Within r2SCAN+U, CaMn2F6 [P42/mnm] is found to have a volume of 14.0 Å3/atom.
Within r²SCAN, Li6MgH8 [Fm-3m] is found to have a computed Eg of 4.33 eV.
Within r²SCAN, Ir6Sn5B2 [P-62m] is found to have a mass per unit volume of 13.69 g/cm^3, a formation energy ΔEcp relative to the most competing phases of -3 meV/atom, a cohesion energy of 5.80 eV/atom and a DOS(EF) of 0.19 per eV per atom.
Within r²SCAN, ZrFe6Sn6 [P6/mmm] is found to have a ΔEf of -0.04 eV/atom.
Within r2SCAN+DMFT at 600 K with a fixed double counting, paramagnetic, YFe4B [P6/mmm] (double counting: fixed, bands: r2scan, kelvin: 600) is found to have a paramagnetic DMFT band gap of 0.0 eV, a maximum persistent local moment μ_loc (one Cartesian component, paramagnetic DMFT) of 1.60 μB and a largest DMFT instantaneous on-site magnetic moment (z component) of 2.25 μB.
BaCuB2O5 [C2] was studied in r2SCAN+U, where its ΔEf equals -2.49 eV/atom.
Within r2SCANh, Rb4As2S5 [Cm] is found to have a computed Eg of 3.01 eV.
Sr2CaO3 [Fddd] was studied in r²SCAN, where its ΔEf equals -3.03 eV/atom.